First-principles data

When the (100) surface of Ti4CN (C2/m) (13.4 Å film) is calculated with LDA, the average DOS within approximately ±0.2 eV of the Fermi level is 0.700 states/eV per atom.